Calculated properties

At the r²SCAN + Landauer transport level, interstitial H at the asymmetric 52.2° grain boundary (3 -4 0)/(2 -11 10) (Σ75) in bcc Mo (site ranked 24 of 210 from the most stable by a learned potential, 0.67 solute atoms per nm²) (remark: this method missed its lab check on pure metals' clean boundaries) shows a RA_doped − RA_clean of 0.024 fΩ m², a RA of 0.969 fΩ m², a mean electron reflectivity seen from the (3 4̄ 0) grain of 53.6 %, a mean electron reflectivity seen from the (2 1̄1 10) grain of 52.9 % and a Landauer–Büttiker conductance per unit area of 0.5501 ×10¹⁵ S/m².
According to PBEsol + Landauer transport, P at the (10-13)[1-210] symmetric tilt grain boundary in hcp Ru (substituting for Ru, 2.25 solute atoms per nm²) (remark: the same calculation in r2SCAN missed its lab check on pure metals' clean boundaries; may not be converged) has a RA_doped − RA_clean of 0.137 fΩ m², a RA of 0.458 fΩ m², a ⟨R⟩, average electron reflection probability of 44.4 % and a Landauer–Büttiker conductance per unit area of 0.9710 ×10¹⁵ S/m².
At the r²SCAN + Landauer transport level, interstitial C at the Σ7 (321)[-111] symmetric tilt grain boundary in CsCl-type NiAl (with 3.26 solute atoms per square nanometre) (remark: this method missed its lab check on pure metals' clean boundaries; may not be converged) shows a RA_doped − RA_clean of 0.103 fΩ m², a RA of 0.842 fΩ m², a ⟨R⟩, average electron reflection probability of 46.9 % and a Landauer–Büttiker conductance per unit area of 0.5565 ×10¹⁵ S/m².
According to LAK + Landauer transport, Mo at the Σ9 (221)[11̄0] symmetric tilt grain boundary in fcc Cu (on Cu sites, solute coverage 5.21 atoms/nm²) (remark: the same calculation in r2SCAN missed its lab check on pure metals' clean boundaries; the solute changed the boundary's structure; may not be converged) has a RA_doped − RA_clean of 0.747 fΩ m², a RA of 1.00 fΩ m², a ⟨R⟩, average electron reflection probability of 53.3 % and a Landauer–Büttiker conductance per unit area of 0.5318 ×10¹⁵ S/m².
At the LAK + Landauer transport level, B at the Σ7 (321)[-111] symmetric tilt grain boundary in fcc Rh (interstitial, 3.7 solute atoms per nm²) (remark: the same calculation in r2SCAN missed its lab check on pure metals' clean boundaries; may not be converged) shows a RA_doped − RA_clean of -0.018 fΩ m², a RA of 0.476 fΩ m², a ⟨R⟩, average electron reflection probability of 52.6 % and a Landauer–Büttiker conductance per unit area of 1.103 ×10¹⁵ S/m².
According to r²SCAN + Landauer transport, interstitial N at the (101) twin boundary of C54-TiSi₂ (solute loading 2.49 atoms nm⁻², a the shortest axis, c the longest) (remark: this method missed its lab check on pure metals' clean boundaries; may not be converged) has a RA_doped − RA_clean of 0.442 fΩ m², a RA of 1.42 fΩ m², a ⟨R⟩, average electron reflection probability of 47.8 % and a Landauer–Büttiker conductance per unit area of 0.3359 ×10¹⁵ S/m².
According to r²SCAN + Landauer transport, a symmetric Σ5 [001] tilt grain boundary on the (310) plane of CsCl-type RuAl containing Ti in place of Al (with 1.18 solute atoms per square nanometre) (remark: this method missed its lab check on pure metals' clean boundaries; the solute hardly binds there; the solute's site lies off the boundary plane; may not be converged) has a RA_doped − RA_clean of 0.030 fΩ m², a RA of 2.42 fΩ m², a ⟨R⟩, average electron reflection probability of 76.0 % and a Landauer–Büttiker conductance per unit area of 0.3141 ×10¹⁵ S/m².
According to LDA + Landauer transport, Mn at the Σ9 (221)[11̄0] symmetric tilt grain boundary in fcc Ir (on Ir sites, solute coverage 1.13 atoms/nm²) (remark: the same calculation in r2SCAN missed its lab check on pure metals' clean boundaries; what a magnetic solute adds depends strongly on the functional; may not be converged) has a RA_doped − RA_clean of 0.033 fΩ m², a RA of 0.638 fΩ m², a ⟨R⟩, average electron reflection probability of 55.9 % and a Landauer–Büttiker conductance per unit area of 0.8756 ×10¹⁵ S/m².
According to PBEsol + Landauer transport, Al_Sc substitution at the Σ5 (210)[001] STGB in Cu3Au-type Al₃Sc (with 0.89 solute atoms per square nanometre) (remark: the same calculation in r2SCAN missed its lab check on pure metals' clean boundaries; may not be converged) has a RA_doped − RA_clean of 0.18 fΩ m², a RA of 1.66 fΩ m², a ⟨R⟩, average electron reflection probability of 48.9 % and a Landauer–Büttiker conductance per unit area of 0.2956 ×10¹⁵ S/m².